DFT results

DFT-PBEsol run on BaGeAs (P-6m2), (11-20) surface, 4.6 Å film finished: surface formation energy = 0.47 J/m^2